{"formula": "Ni2GeSi", "sg": "Pmc21", "case": "(010) surface, 17.2 Å film", "xc": "PET-OMat-S (machine-learned potential)", "surface energy γ [J/m^2]": 1.78}
{"formula": "molybdenum mononitride(11-20) surface", "sg": "P63/mmc", "case": "4.2 Å film", "xc": "PET-OMat-S (machine-learned potential)", "surface energy γ [J/m^2]": 2.14}
{"formula": "SrNi2Ge2(100) surface", "sg": "I4/mmm", "case": "4.1 Å film", "xc": "PBE", "remark": "doubtful: it includes the strain energy of another functional's geometry", "surface energy γ [J/m^2]": 0.94}
{"formula": "tetragonal tungsten silicide(100) surface", "sg": "I4/mmm", "case": "9.7 Å film", "xc": "MACE-MPA-0 (machine-learned potential)", "surface energy γ [J/m^2]": 2.79}
{"formula": "MnFeCo", "sg": "P3m1", "case": "(11-20) surface, 4.8 Å film", "xc": "LDA", "remark": "doubtful", "surface energy γ [J/m^2]": 3.69}
{"formula": "ordered Ta0.5Nb0.5C(11-20) surface", "sg": "P-6m2", "case": "4.7 Å film", "xc": "PBE", "surface energy γ [J/m^2]": 3.24}
{"formula": "BN", "sg": "F-43m", "case": "(110) surface, 8.9 Å film", "xc": "non-SCC DFTB+LJ (tight binding)", "surface energy γ [J/m^2]": 1.73}
{"formula": "ordered W0.5Mo0.5Ge(10-10) surface", "sg": "P-3m1", "case": "10.9 Å film", "xc": "MACE-MPA-0 (machine-learned potential)", "surface energy γ [J/m^2]": 1.70}
{"formula": "chromium monoboride(001) surface", "sg": "Cmcm", "case": "7.2 Å film", "xc": "rev-vdW-DF2", "remark": "doubtful: it includes the strain energy of another functional's geometry", "surface energy γ [J/m^2]": 4.30}
{"formula": "C54 titanium disilicide(010) surface", "case": "10.2 Å film", "xc": "PBE", "remark": "doubtful: it includes the strain energy of another functional's geometry", "surface energy γ [J/m^2]": 1.92}
{"formula": "ordered In0.2Al0.8P0.6As0.4(11-20) surface", "sg": "R3m", "case": "4.0 Å film", "xc": "PBE", "surface energy γ [J/m^2]": 0.57}
{"formula": "zinc-blende GaP", "sg": "F-43m", "case": "(110) surface, 3.8 Å film", "measured": "surface energy 1.9 J/m² (zinc-blende, (110) face)", "xc": "rSCAN", "surface energy γ [J/m^2]": 0.70}
{"formula": "Pb2SeS", "sg": "P4/mmm", "case": "(110) surface, 6.1 Å film", "xc": "MACE-MPA-0 (machine-learned potential)", "surface energy γ [J/m^2]": 0.10}
{"formula": "CsKPtCl3Br3(11-20) surface", "sg": "R3m", "case": "15.0 Å film", "xc": "r²SCAN+D3(BJ)-ATM", "remark": "doubtful: it includes the strain energy of another functional's geometry", "surface energy γ [J/m^2]": 0.16}
{"formula": "HfSiC2(11-20) surface", "sg": "R3m", "case": "5.0 Å film", "xc": "PET-MAD-S 1.6 (machine-learned potential)", "surface energy γ [J/m^2]": 1.87}
{"formula": "orthorhombic dinickel silicide(100) surface", "case": "10.0 Å film", "xc": "r2SCAN", "remark": "doubtful: it includes the strain energy of another functional's geometry", "surface energy γ [J/m^2]": 1.95}